{"compound": "decomposition of surface-bound C2H6 to surface-bound C2H5 and hydrogen adatom on Rh(100)", "method": "RPBE//rev-vdW-DF2", "remark": "not checked against measurements", "Δ_rE for separately adsorbed species [eV]": 0.29}
{"compound": "one hydrogen atom on suspended defect-free monolayer 1H-MoS2", "system": "TS geometry for crossing the membrane", "method": "r2SCAN+rVV10", "energy penalty for distortion of the host sheet [eV]": 0.49, "total magnetic moment [μB]": 1}
{"compound": "alpha-quartz silicon dioxide", "space_group": "P3221, #154", "system": "Na-Mg pair (Na_i–Mg_Si), charge -1, atom: Mg with 4 O at 1.84 to 1.94 Å and 1 Na at 2.63 Å, part of the defect", "method": "r2SCAN ΔSCF", "remark": "such values missed their lab check, which had only other elements; the frozen core may make Mg's shifts 10 to 20% too large", "ΔE_B(Mg 2p) relative to Mg_Si (q = -2) [eV]": 1.31, "initial-state Mg 2p binding-energy shift with respect to the Mg_Si defect with charge -2 [eV]": 1.31, "core-hole screening contribution to the Mg 2p binding-energy shift with respect to substitutional Mg_Si with charge -2 [eV]": 0.00}
{"compound": "polar orthorhombic (Pca21) ZrO2 with N on 3.12% of the anion sites and compensating vacancies on 1.56% of the O sites", "system": "(001) film, 0% biaxial strain, Zr32O61N2 supercell, uniform switching with polar and spacer layers exchanging roles", "method": "r2SCAN+rVV10", "remark": "not checked against measurements", "transition-state energy for polarization switching, relative to the initial polar state [meV per formula unit]": 49.1, "energy of the switched state referenced to the as-built state, dopants staying on the same sites [meV per formula unit]": 32.6, "spontaneous polarization P_s (half the switched charge along c) [μC/cm2]": 50.7}
{"compound": "product complex of the gas-phase ligand exchange Mo((CH3)3CN)2(N(CH3)2)2 + Al(CH3)3 → Mo((CH3)3CN)2(N(CH3)2)(CH3) + Al(N(CH3)2)(CH3)2", "system": "S = 0", "method": "ωB97M-V//ωB97X-D3(BJ)", "remark": "not checked against measurements", "ΔH_298 with respect to the isolated reactants [kJ mol⁻¹]": -181.7}
{"compound": "surface-bound Al(CH3) on aluminum-terminated NiAl(100)", "method": "rev-vdW-DF2", "remark": "this method missed its lab check", "formation energy w.r.t. Al(s) + CH4(g) + H2(g) [eV]": -0.55}
{"compound": "InP (indium(III) phosphide)", "system": "H-B pair (H_i–B_In), charge +1, C3v symmetry, local vibrational mode: the 3rd highest of 10, a bend or wag of H across its bond to P, 2-fold degenerate", "method": "DFT-r2SCAN", "fractional contribution of the defect's hydrogen atom to the kinetic energy of the mode": 0.92, "mode KE fraction on one P (1.42 Å from defect H)": 0.06}
{"compound": "(2×1)-reconstructed Si(100) with one Br on every dimer atom after Br→F exchange of 5.1 per nm²", "system": "removal of one surface atom as SiF(g), 1.18 nm² surface cell", "method": "rev-vdW-DF2//r2SCAN+rVV10", "remark": "not checked against measurements; an upper bound", "removal energy of the most easily removed site found, with surface species providing any ligands [eV]": 5.53}